Computed values

When a V_O–N complex near the o-HfO2(100)/a-SiO2 interface (depth into orthorhombic HfO2 from interface 1: 0.7 Å) is calculated with HSE (remark: one site in one model; the defect moves or rebonds away from this site), the spin-only total magnetic moment of the supercell, charge state +4 is 1 μ_B, the shortest bond length of the N atom, to O, charge state +4 is 1.302 Å, the q_IAO(N), charge state +4 is 0.08 e and the largest atomic Hirshfeld spin population, on N, charge state +4 is 0.51 μ_B.
When a Ga dangling bond (backed by three N) with Mg in place of the Ga near the interface of SiO2 on the polar faces of Al0.25Ga0.75N (0.6 Å into the Al0.25Ga0.75N from interface 1, the metal face, (0001), of Al0.25Ga0.75N against SiO2) is calculated with HSE (remark: one site in one model; a broken-symmetry spin state; its depth differs with its charge), the spin-only total magnetic moment of the supercell, charge state +2 is 0.00 μ_B, the shortest bond length of the Mg atom, to O, charge state +2 is 1.963 Å, the q_IAO(Mg), charge state +2 is 1.69 e and the largest atomic Hirshfeld spin population, on N, charge state +2 is 0.74 μ_B.
When P on Si's site with added H near the interface of nitrided SiO2 on the polar faces of 4H-SiC (3.3 Å into 4H-SiC from interface 1, Si face (0001) of 4H-SiC against nitrided SiO2) is calculated with HSE (remark: one site in one model; the passivant doesn't stay bonded at the defect), the spin-only total magnetic moment of the supercell, charge state 0 is 0.00 μ_B.
We ran HSE on In on Hf's site near the interface of amorphous HfO2 on amorphous InGaZn4O7 (1.1 Å into the amorphous HfO2 from interface 2, at a site bonded to 6 O) (remark: one site in one model) and found that its spin-only total magnetic moment of the supercell, charge state 0 is 1 μ_B, its shortest bond length of the In atom, to O, charge state 0 is 2.030 Å, its q_IAO(In), charge state 0 is 1.11 e and its largest atomic Hirshfeld spin population, on O, charge state 0 is 0.63 μ_B.
When a regular Si atom (as a self-trapping site) near the interface of SiO2 on Si(001) (a-SiO2 side, 2.3 Å from interface 2, site with 4 O nearest neighbors) is calculated with HSE (remark: one site in one model), the spin-only total magnetic moment of the supercell, charge state 0 is 0.00 μ_B.
When a Ga dangling bond (backed by two As and one O) with added OH near the interface of Al2O3 on cation-terminated In0.5Ga0.5As(001) (interface 2: In0.5Ga0.5As(001)/Al2O3, lower In0.5Ga0.5As face, cation termination, 0.3 Å into In0.5Ga0.5As) is calculated with HSE (remark: one site in one model; the passivant also bonds to other atoms), the spin-only total magnetic moment of the supercell, charge state 0 is 0.00 μ_B.
We ran HSE on Cl_Se–V_Se complex with both defects in the same Se plane of free-standing monolayer 2H-MoSe2 (remark: such sites, shapes and spins missed their lab check) and found that its total spin magnetization for charge state +1 is 0.0 μ_B, its Cl–Mo bond length to the nearest neighbor (q = +1) is 2.42 Å, its net Bader charge of Cl in the +1 charge state is -0.56 e, its Cl–Mo bond length to the nearest neighbor (q = 0) is 2.44 Å, its net Bader charge of Cl in the 0 charge state is -0.58 e and its total spin magnetization for charge state -1 is 2 μ_B.
We ran HSE on a near-interface Ge vacancy in SiO2/Si0.5Ge0.5(001) (Si0.5Ge0.5 pseudomorphic to Si) (depth in Si0.5Ge0.5 = 9.1 Å relative to interface 2, first-shell neighbours 2×Ge, 2×Si) (remark: one site in one model) and found that its spin-only total magnetic moment of the supercell, charge state 0 is 0.00 μ_B and its closest Si···Ge approach across the vacancy at charge state 0 is 2.85 Å.